Simulation summary

Q: What does MACE-MPA-0 (machine-learned potential) give for MnSe (manganese selenide) (I-4m2) (-1% (110) biaxial strain) (remark: doubtful)?
A: The strain energy is 0.700 meV/atom and the average in-plane stress (tensile positive) is -0.416 GPa.

Q: What does DFT-PBEsol give for an atomically thin sheet of InGaS2 (biaxial in-plane strain ε = -3%)?
A: The strain energy is 17.39 meV/atom and the mean in-plane 2D stress (positive = tensile) is -3.258 N/m.

Q: What does DFT-PBE give for NaLiIr2O4 (P2/m) (-2.4% (010) biaxial strain)?
A: The strain energy is 9.533 meV/atom and the average in-plane stress (tensile positive) is -5.869 GPa.

Task: estimate the PET-OMat-S (machine-learned potential) result for IrCo2Pt (C2/m) (+1% biaxial strain in the (001) plane).
Answer: strain energy 2.906 meV/atom and average in-plane stress (tensile positive) 3.452 GPa

Q: What does PET-OMat-S (machine-learned potential) give for Ta2NbGe6 (C222) (+2% biaxial strain in the (010) plane)?
A: The strain energy is 12.76 meV/atom and the average in-plane stress (tensile positive) is 6.102 GPa.

Task: estimate the DFT-PBEsol result for NaInO2 (sodium indate) (R-3m) ((0001)-plane biaxial strain: +2.4%, cell clamped out of plane).
Answer: strain energy 11.94 meV/atom and average in-plane stress (tensile positive) 6.419 GPa

Q: What does GFN1-xTB (tight binding) give for an atomically thin sheet of MoSe2 (molybdenum diselenide) (uniaxially strained by +0.5% along a shortest lattice vector)?
A: The strain energy is 0.188 meV/atom and the uniaxial stress as force per unit width (positive for tension) is 0.364 N/m.

Q: What does PET-OMat-S (machine-learned potential) give for FeCoPtNi (Pmmm) (shear strain of +3.6% between the [001] and [010] directions)?
A: The strain energy is 6.437 meV/atom and the shear stress is 4.641 GPa.

Q: What does rev-vdW-DF2 give for half-Heusler TiNiSi (-3.6% (110) biaxial strain)?
A: The strain energy is 42.09 meV/atom and the average in-plane stress (tensile positive) is -14.00 GPa.

Task: estimate the CHGNet 0.3.0+D3(BJ) (machine-learned potential) result for TaNb3N4 (Pmm2) (under uniaxial strain of -3% in the [010] direction).
Answer: strain energy 12.84 meV/atom and σ (uniaxial, tension positive) -11.20 GPa

Q: What does PW91 give for hexagonal diamond silicon (P63/mmc) (under uniaxial strain of -0.5% in the [1-100] direction)?
A: The strain energy is 0.267 meV/atom and the σ (uniaxial, tension positive) is -0.834 GPa.

Q: What does PET-OMat-S (machine-learned potential) give for TiNbCo4 (R-3m) (+2.25% shear strain between [1-100] and [0001])?
A: The strain energy is 1.893 meV/atom and the shear stress is 2.135 GPa.

Q: What does rigid-ion Morse (force field) give for MnZnO2 (P3m1) (under uniaxial strain of +0.8% in the [1-100] direction) (remark: not the ground state)?
A: The strain energy is 0.186 meV/atom and the σ (uniaxial, tension positive) is 0.584 GPa.

Task: estimate the SevenNet-0+D3(BJ) (machine-learned potential) result for MgGeTi2O6 (R3) (+1.5% (11-20) biaxial strain).
Answer: strain energy -3.501 meV/atom and average in-plane stress (tensile positive) 1.503 GPa

Q: What does DFT-PBEsol give for vacancy-ordered double perovskite Cs2PtCl6 (Fm-3m) (+0.75% biaxial strain in the (001) plane)?
A: The strain energy is 0.096 meV/atom and the average in-plane stress (tensile positive) is 0.145 GPa.

Q: What does PET-OMAD-S (machine-learned potential) give for an atomically thin sheet of Ti2SSe3 (uniaxial ΔL/L_0 = -0.75% along the in-plane direction orthogonal to a shortest lattice vector)?
A: The strain energy is 0.336 meV/atom and the uniaxial stress as force per unit width (positive for tension) is -0.431 N/m.

Task: estimate the PET-MAD-S 1.6 (machine-learned potential) result for SnSi3O8 (Pmm2) (under uniaxial strain of -1% in the [001] direction).
Answer: strain energy 1.516 meV/atom and σ (uniaxial, tension positive) -5.462 GPa

Task: estimate the MACE-MPA-0 (machine-learned potential) result for Mg3Cd5 (P3m1) (under uniaxial strain of -1.5% in the [1-100] direction).
Answer: strain energy 0.347 meV/atom and σ (uniaxial, tension positive) -0.332 GPa

Task: estimate the AM05 result for Cu2CdSnTe2S2 (Fmm2) (+2% biaxial strain in the (001) plane).
Answer: strain energy 3.434 meV/atom and average in-plane stress (tensile positive) 1.187 GPa

Q: What does SevenNet-0 (machine-learned potential) give for CoPtNi2Si4 (Pm) (uniaxial [100] strain of +1.6%, laterally clamped)?
A: The strain energy is 2.275 meV/atom and the σ (uniaxial, tension positive) is 3.466 GPa.

Task: estimate the SevenNet-l3i5 (machine-learned potential) result for Y3Al2 (P42/mnm) (+1.2% uniaxial strain along [001]).
Answer: strain energy 0.226 meV/atom and σ (uniaxial, tension positive) 0.220 GPa

Q: What does SevenNet-l3i5 (machine-learned potential) give for SmPd2Ga2 (I4/mmm) (+2% (110) biaxial strain) (remark: doubtful: it relaxed to a cell whose proportions differ from the given one's by over 8%)?
A: The strain energy is 4.598 meV/atom and the average in-plane stress (tensile positive) is 1.990 GPa.

Task: estimate the PET-OMAD-S (machine-learned potential) result for TiSO5 (Pnma) (+1.6% biaxial strain in the (100) plane).
Answer: strain energy 3.442 meV/atom and average in-plane stress (tensile positive) 2.469 GPa

Task: estimate the DFT-PBEsol result for rock salt sodium bromide ((001)-plane biaxial strain: +4.5%, cell clamped out of plane).
Answer: strain energy 15.06 meV/atom and average in-plane stress (tensile positive) 1.790 GPa

Q: What does DFT-PBEsol give for Pb2ZrTiO6 (PZT 50/50) (P4mm) (-1.2% (001) biaxial strain)?
A: The strain energy is 1.922 meV/atom and the average in-plane stress (tensile positive) is -1.793 GPa.

Task: estimate the PET-OMat-S (machine-learned potential) result for KLiSnN2 (P-4m2) (-1% (100) biaxial strain).
Answer: strain energy 1.221 meV/atom and average in-plane stress (tensile positive) -1.132 GPa

Task: estimate the AM05 result for IrSb3 (Im-3) (-1.6% uniaxial strain along [111]).
Answer: strain energy 2.888 meV/atom and σ (uniaxial, tension positive) -2.291 GPa

Q: What does PET-OMAD-S (machine-learned potential) give for Rb2PtS2 (Immm) (-3% (001) biaxial strain)?
A: The strain energy is 15.09 meV/atom and the average in-plane stress (tensile positive) is -3.222 GPa.

Q: What does DFT-PBEsol give for GaAlO3 (Cm) ((001)-plane biaxial strain: +2%, cell clamped out of plane)?
A: The strain energy is 9.596 meV/atom and the average in-plane stress (tensile positive) is 7.877 GPa.

Q: What does PET-OMat-S (machine-learned potential) give for Ca4HfN4 (P-1) (+2% (100) biaxial strain)?
A: The strain energy is 6.531 meV/atom and the average in-plane stress (tensile positive) is 3.038 GPa.

Q: What does DFT-PBEsol give for Mg4ZnO5 (R-3m) (under uniaxial strain of -0.5% in the [0001] direction)?
A: The strain energy is 0.264 meV/atom and the σ (uniaxial, tension positive) is -1.553 GPa.

Q: What does PET-MAD-S 1.6 (machine-learned potential) give for Ge5Si3 (P3m1) (uniaxial [1-100] strain of +3.6%, laterally clamped)?
A: The strain energy is 11.49 meV/atom and the σ (uniaxial, tension positive) is 4.612 GPa.